{"formula": "NiAuSb2", "sg": "P-3m1", "xc": "r²SCAN", "bulk modulus [GPa]": 103}
{"formula": "Sr2SiTe2Se2", "sg": "P21/m", "xc": "r²SCAN+rVV10", "bulk modulus [GPa]": 34}
{"formula": "BaPd2Zn3", "sg": "Cmcm", "xc": "r²SCAN", "bulk modulus [GPa]": 76}